Formula & Space group & Case & Method & Remark & Result \\
\hline
a single Pt adatom on Rh(111) under 1.5% of biaxial compression & - & - & RPBE & the same calculation in r2SCAN+rVV10 missed its lab check on metal adatoms & E$_{b}$ of the adatom relative to the free atom (negative = bound) -4.041 eV \\
zinc blende InP & No. 216 & Sb diffusing interstitially, path: the lowest for long-range travel, charge +3 & DFT-HSE06 & a rival form or path lies close; the same calculation in r2SCAN missed its lab check & pressure derivative of the migration barrier, dE_m/dP -2.9 Å³; rate of change of the diffusion barrier with equibiaxial tensile strain in the (001) plane, lowest value over orientations -7 meV/%; dE_m/dε for in-plane biaxial strain, (001) plane (ε > 0 in tension, max. over orientations) 49 meV/%; smallest signed change in migration barrier per unit tensile strain over all orientations, uniaxial stress along [110] -43 meV/%; max. dE_m/dε over orientations (uniaxial stress ∥ [110], tensile ε > 0) 55 meV/% \\
interstitial Ag atom in a-SiO$_{2}$ with an OH:Si ratio of 1:6 & - & total cell charge -1, mean over cells of the lowest-energy site & DFT-r2SCAN & the glass is a bond-switching model & Bader charge of Ag 0.29 e; M$_{tot}$ 0.0 Bohr magnetons \\
amorphous phase of In-Ga-Zn-O with 3:1:1 cation stoichiometry & - & O atom (bonded to 3 In at 2.10 to 2.14 Å), no defects, quench #8 & r²SCAN with semicore states & such values missed their lab check; a learned potential made the glass & C_Q(¹⁷O) 4.42 MHz \\
antipolar orthorhombic (Pbca) ZrO$_{2}$ co-doped with 6.25 cat.% Mg and 6.25 cat.% W & - & σ = 0, single SQS configuration, Zr$_{28}$Mg$_{2}$W$_{2}$O$_{64}$ & DFT (LDA) & not checked against measurements & energy relative to the polar orthorhombic Pca2_1 phase -8.4 meV per formula unit \\
decomposition of surface-bound CH$_{3}$CH$_{2}$I to surface-bound C$_{2}$H$_{5}$ and I on Ir(111) with 2.9 coadsorbed CH$_{2}$CHCH$_{2}$ per nm² & - & 1.03 nm² of surface per periodic cell & harmonic transition-state theory on rev-vdW-DF2 & this method missed its lab check on clean surfaces' barriers; the program warned about an electronic state; the layer rearranges into a higher form than its reference, and a lower one may exist; any barrier to entering the layer is left out & common logarithm of the reaction probability per surface collision from the gas phase at 300 °C, layer blocking not included -0.9 \\
cubic diamond (C) & - & substitutional O neighboring substitutional O, charge -1, spin 1/2, about Cs symmetry, nucleus: O with 2 C at 1.38 Å, part of the defect, 2.04 Å from the atom with the most spin & DFT-HSE06 & - & local p-channel spin population (PAW-sphere projection) 0.072 electrons \\
wurtzite ZnO & No. 186 & N at an interstitial site, charge 0, spin 1/2, about Cs symmetry, nucleus: Zn with 1 N at 1.94 Å and 3 O at 1.97 to 1.99 Å, 1.94 Å from the atom with the most spin & PBEsol on HSE06 geometries & - & ⁶⁷Zn quadrupolar coupling constant C$_{Q}$ -11.5 MHz; Voronoi spin population of the atom 0.018 electrons \\
amorphous ternary oxide containing gallium and zinc in a mole ratio of 1 to 1 & - & O atom (bonded to 1 Ga and 3 Zn; 2.65 Å from the defect) at an O vacancy (charge +2; the missing O was bonded to 1 Ga and 3 Zn; nearest metals Ga at 2.2 Å, Zn at 2.7 Å, Zn at 2.8 Å, Zn at 2.8 Å and Zn at 3.1 Å) & DFT-r2SCAN & such values missed their lab check; a learned potential made the glass; includes a lasting rearrangement of the glass & C_Q(¹⁷O) -2.98 MHz; EFG tensor asymmetry 0.62 \\
Ga$_{2}$O$_{3}$ in the amorphous state & - & O atom (bonded to 3 Ga; 3.13 Å from the defect) at interstitial H (charge -1; as a hydroxyl; nearest metals Ga at 2.4 Å, Ga at 2.5 Å, Ga at 2.7 Å, Ga at 2.9 Å and Ga at 3.2 Å) & LAK on r²SCAN geometries & such values missed their lab check; a learned potential made the glass; metals trap two of the electrons; includes a lasting rearrangement of the glass & C_Q(¹⁷O) 6.45 MHz \\
Ga_Si near the Si$_{3}$N$_{4}$/GaN heterointerface on the polar faces & - & 2.8 Å into the amorphous Si3N4 from interface 2, the N face, (000-1), of GaN against Si3N4, at a site bonded to 4 N & DFT-HSE06 & one site in one model; this method missed its lab check & isotropic N-14 hyperfine coupling constant of the atom with the largest spin density, charge state 0 25.5 MHz \\
In(acac)3 adsorbed on hydroxylated bixbyite In2O3(111), with 3.4 bridging OH per nm² & - & non-dissociative adsorption, θ = 0.56 nm⁻² & r²SCAN+rVV10 & partly dissociated, with a bond stretched by over 18%; a bond of the surface opens & surface distortion energy 1.97 eV; distortion energy of the adsorbate, E$_{dist}$,ads 4.47 eV; interaction energy between the distorted adsorbate and distorted surface -8.89 eV; ΔE$_{c}$,nl on adsorption (nonlocal dispersion term) -1.24 eV \\
TiO$_{2}$(101) (anatase, clean surface) & - & ordered monolayer of the alcohol C10H5F17O (R-OH → RO* + H*, R = 1H,1H,2H,2H-perfluorodecyl, H* on a surface anion) & r²SCAN+rVV10 on rev-vdW-DF2 geometries & not checked against measurements; a small difference, which magnifies errors; at one density or more, protons moved, so the layer isn't quite the equation's product & differential reaction energy per molecule from 2.07 to 2.58 molecules/nm² (negative = favorable) -2.4 eV; differential reaction energy per molecule from 2.58 to 3.45 molecules/nm² (negative = favorable) -1.6 eV \\
clean (0001) face of hexagonal-phase La$_{2}$O$_{3}$ & - & reaction LaCl3* + CO(g) → LaCl3(CO)* at a top La atom (originally bonded to 6 O), simulation cell with a 1.20 nm² cross-section parallel to the surface & r²SCAN+rVV10 & not checked against measurements; a state may be metastable & reaction energy for uptake of the ligand -0.07 eV \\
ferroelectric orthorhombic HfO$_{2}$ & - & C dopant on an O site neighboring H at an interstitial site, charge 0, spin 1/2, on the O site with 3 Hf at a mean 2.10 Å, about C1 symmetry, nucleus: O with 4 Hf at 2.14 to 2.28 Å and 1 H at 2.34 Å, 2.73 Å from the atom with the most spin & r²SCAN on HSE06 geometries & this charge is never the stable one; the electron may be partly the host's own & C$_{Q}$(¹⁷O) -1.48 MHz; Voronoi spin population of the atom 0.021 electrons \\
amorphous phase of In-Ga-Zn-O with 1:3:6 cation stoichiometry & - & O atom (bonded to 4 Zn; 3.94 Å from the defect) at an O vacancy (charge +2; the missing O was bonded to 1 Ga and 3 Zn; nearest metals Zn at 2.2 Å, Ga at 2.3 Å, Zn at 2.5 Å, Zn at 2.6 Å and Ga at 3.1 Å) & HSE06 on r²SCAN geometries & such values missed their lab check; a learned potential made the glass; includes a lasting rearrangement of the glass; the sign means little, as η is near 1 & C_Q(¹⁷O) 1.74 MHz \\
ZnGaInO$_{4}$ & No. 10 & Al dopant on a Ga site neighboring a Zn monovacancy, ordered cation arrangement, net magnetization 1 μB (q = -1), 0 μB (q = -2) & DFT-HSE06 & one charge is never the lowest (negative U); the carrier changes its orbital on the way; such barriers missed their lab check, and real ones can be far lower & electron capture barrier E$_{b}$ (classical, CCD, initial charge state q = -1) 0.04 eV; Marcus electron-capture barrier, q = -1 0.15 eV; hole capture barrier from Marcus theory (initial charge state -2) 0.00 eV \\
GaF$_{3}$(01$\bar{1}$2) surface with one added formula unit of GaF$_{3}$ & - & ligand transfer F* + SiCl4 → Cl* + SiFCl3, which hands Cl to the added Ga atom (originally bonded to 6 F), simulation cell with a 2.01 nm² cross-section parallel to the surface & rev-vdW-DF2//r²SCAN+rVV10 & not checked against measurements & pre-reaction adsorption energy, negative for a bound state -0.52 eV; energy of reaction from the isolated reactants to the adsorbed products, without desorption -0.13 eV; energy of reaction from isolated reactants to desorbed products, with the surface in its most stable structure found -0.82 eV \\
galena (PbS) & No. 225 & Rh dopant on a Pb site & G₀W₀@r²SCAN + r²SCAN+rVV10 relaxation energies & spin-orbit coupling matters here, and is left out; less sure for a partly filled d or f shell; not converged with the cell's size; not checked against measurements & (+1/0) charge transition level above the VBM 0.76 eV \\
wurtzite GaN & - & Mn dopant on a Ga site neighboring a N monovacancy, charge 0, spin 5/2, about Cs symmetry, nucleus: N with 4 Ga at 1.94 to 1.97 Å, 3.16 Å from the atom with the most spin & r²SCAN on HSE06 geometries & - & e²Qq/h (¹⁴N) 0.72 MHz; Voronoi spin population of the atom 0.030 electrons \\
surface reaction Al(CH$_{3}$)ClI* → Al(CH$_{3}$)I* + Cl* over θ-CuAl$_{2}$(101) (Al/Cu termination) & - & - & harmonic transition-state theory on rev-vdW-DF2 & this method missed its lab check on barriers & log10 of the rate constant of the forward reaction in s⁻¹ at 200 °C 12.1; log10 of the rate constant of the forward reaction in s⁻¹ at 300 °C 12.2; log10 of the rate constant of the forward reaction in s⁻¹ at 400 °C 12.3; log10 of the backward rate constant in site⁻¹ s⁻¹ at 300 °C and unit coverages 12.3; log10 of the reactive sticking coefficient at 300 °C 0.0 \\
CH3CH(CH3)OH adsorbed on Mo(110) precovered with 3.6 PF3 per nm² & - & 1.12 nm² cell & r²SCAN+rVV10//rev-vdW-DF2 & the same calculation in rev-vdW-DF2 missed its lab check on clean surfaces & adsorption energy (negative values indicate binding) -1.47 eV; ΔE$_{ads}$ relative to the clean surface (positive = weaker adsorption) -0.27 eV \\
perovskite polymorph of KTaO$_{3}$ & - & (111) film at 0% biaxial strain, space group Pm-3m, pseudocubic axes a ≤ b ≤ c, single domain at 0 K and fixed strain & r²SCAN+rVV10 with PBEsol's Born charges and ε∞ & this method missed its lab check; the soft mode is very sensitive to the pseudopotentials & secant permittivity along the film normal between ±1 MV/cm 160; through-thickness polarization induced by a 1 MV/cm field 14.11 μC cm⁻²; energy density ∫E dP on charging to 1 MV/cm along the surface normal 6.01 J/cm³ \\
HfN & No. 225 & Mg dopant at an Hf lattice site, cation-plane coherent TB on (111), & DFT-r2SCAN & not checked against measurements & segregation energy at the site closest to the fault plane (negative = bound) 1.191 eV; segregation energy at the lowest-energy site near the fault (negative = bound) -0.035 eV; Δγ per 1% of sites (dilute random solution estimate) 18.2 mJ/m² \\
the aqueous conversion of [GaBr2(H2O)4]⁺ (octahedral, singlet) to [GaBr2(H2O)3]⁺ (trigonal bipyramidal, singlet) & - & balanced by liquid water & ωB97M-V/SMD//B3LYP-D4 with no outer waters & not checked against measurements & ΔG° at 25 °C 5.8 kJ/mol \\
α-quartz SiO$_{2}$(10$\bar{1}$0) with 7.6 × 10¹⁴ vicinal silanols cm⁻² & - & etch step (*O)2Si(OH)2 + H2O(g) → (*O)Si(OH)3 + *OH (H2O breaking the Si-O back bond; once the site has reacted with 1 H2O), computational cell spanning 1.31 nm² in the surface plane & HSE06-D3(BJ)//r²SCAN+rVV10 with a CCSD(T) cluster correction & not checked against measurements & pre-reaction adsorption energy (negative = favorable) -0.63 eV; energy of the product state with respect to the non-interacting reactants 0.09 eV \\
gaseous PtCp2 & - & name: bis(cyclopentadienyl)platinum & binary-encounter-Bethe (BEB) theory on G0W0 levels//ωB97X-D3(BJ) & not checked against measurements & peak total electron-impact ionisation cross-section 33.5 Å²; electron energy at the ionization cross section maximum 70 eV \\
held-flat layered hexagonal Zn$_{0.67}$Mg$_{0.33}$O with Se on the anion site at 8.33% occupancy & - & σ = 0, single SQS configuration, Zn$_{32}$Mg$_{16}$O$_{44}$Se$_{4}$ & DFT (LDA) & not checked against measurements & energy relative to the wurtzite phase 111.0 meV per formula unit \\
gaseous BMe2(dmae) & - & name: (2-dimethylaminoethoxy)dimethylborane & binary-encounter-Bethe (BEB) theory on G0W0 levels//ωB97X-D3(BJ) & not checked against measurements & electron energy at the ionization cross section maximum 76 eV \\
beta-Si$_{3}$N$_{4}$ & - & P dopant on a Si site neighboring a Ti dopant on a Si site, charge -2, spin 1/2, about C1 symmetry, nucleus: Si with 4 N at 1.68 to 1.75 Å, 3.1 Å from the atom with the most spin, the lower in isotropic coupling's size of 2 such & DFT-HSE06 & - & Voronoi spin population of the atom 0.011 electrons; spin-up minus spin-down s occupation in the atom's PAW sphere 0.002 electrons; local p-channel spin population (PAW-sphere projection) 0.001 electrons; N$_{d}$↑ − N$_{d}$↓ in the atom's PAW sphere 0.002 electrons \\
H-occupied O vacancy in amorphous In-W oxide with In:W = 14:1 & - & - & HISS & a learned potential made the glass; not checked against measurements; only 6 of 12 sites gave a value; in r2SCAN it would probably ionise first at most sites & site-to-site standard deviation of the minimum single-hop barrier from metal-bound H to a hydroxyl, q = +1 0.15 eV \\
ZrO$_{2}$:Nd (Pca2₁, 6.25% cation-site substitution, 1.56% of O sites vacant for charge balance) & - & +2% biaxial strain relative to the polar phase's (001) plane, lowest-energy orientation for this phase, one Zr$_{30}$Nd$_{2}$O$_{63}$ SQS cell & DFT-PBEsol & not checked against measurements; 4f levels left out & calculated energy band gap (counting any defect levels) 3.38 eV \\